Simulation summary

- ReB2-type tungsten diboride (10$\bar{1}$0) (space group P6$_3$/mmc, #194), 10.1-Å-thick slab: GGA-PBEsol surface formation energy 3.49 J/m^2
- ordered Sn$_{0.25}$Ge$_{0.6875}$Si$_{0.0625}$ (space group P3m1, #156), neutral missing Sn atom (VSn) (site 2 of 4), 48-atom simulation cell: r²SCAN mean density of states in a window of roughly ±0.4 eV centred on E$_F$ 0.142 states/eV per atom
- Al$_3$Pd$_2$Sc$_3$Si (space group P31m, #157): GGA-PBEsol mean density of states in a window of roughly ±0.4 eV centred on E$_F$ 0.488 states/eV per atom
- Al$_4$GaNP$_4$ (space group Imm2, #44): PBEsol+D3(BJ) calculated E$_g$ 0.53 eV
- CaGe$_3$V (11$\bar{2}$0) (space group P6$_3$/mmc, #194), 12.3-Å-thick slab: GGA-PBEsol work function 4.53 eV
- Sr2Ca2SbBiO (space group I4mm), P substituting for Bi, 1 in 5: HSE lattice parameter along the a axis 4.779 Å, lattice parameter c 16.98 Å, mean distance between the dopant and its 9 nearest neighbours 3.259 Å, volume change per atom -1.961 %
- AsLi$_2$SSe$_3$Tl (space group Cm, #8): GGA-PBEsol volume 23.6 Å^3/atom
- BiMo$_2$N$_6$Y (space group C2/c, #15): DSH calculated E$_g$ 2.34 eV